formula & system & theory & work function [eV] \\
\hline
elemental gallium & (0001)-oriented slab, about 12 Å thick, with In for the outermost Ga & DFT (PBEsol) & 4.3 \\